First-principles data

Within r2SCAN meta-GGA, SrPbZrTiO6 (#99) (remark: doubtful) is found to have an effective mass of electrons of 0.81 m_0. ordered W0.25Mo0.75Te2 (#25) was studied in SCAN, where its calculated lowest direct bandgap equals 0.897 eV. Within SevenNet-l3i5 (machine-learned potential), ordered Mg0.5Zn0.5Ga2O4 (#216) (+2.4% isotropic strain within the (110) plane) is found to have a volume per atom of 11.1 Å^3/atom. Within r2SCAN meta-GGA, KYSn2O6 (#123) is found to have an effective mass of electrons of 0.25 m_0. Within DFT-LDA, D022 TiAl3 is found to have a volume per atom of 15.0 Å^3/atom. Within DFT-LDA, Cr3MnSi4 (#146) (-1.6% isotropic strain within the (0001) plane) (remark: doubtful) is found to have a largest atomic spin magnetic moment of 0.135 μB. CaB2PtO6 (#148) (+1% isotropic strain within the (10-10) plane) was studied in PW91 (remark: doubtful), where its harmonic average of the effective mass of holes over crystal directions equals 2.334 m_0. Y2ScInN4 (I4/mmm) (-1% biaxial strain in the (110) plane) was studied in PBE0, where its calculated lowest direct bandgap equals 2.177 eV.